First-principles data

We ran r2SCAN meta-GGA on an O vacancy with added 2 F near the interface of HfO2 on GaN(0001) (0.8 Å into the amorphous HfO2 from interface 1, the Ga face, (0001), of GaN against HfO2) (remark: one site in one model; shallow levels aren't counted; includes a wider rearrangement of the stack) and found that its equilibrium defect charge state across the full band gap of GaN is 0.00 e.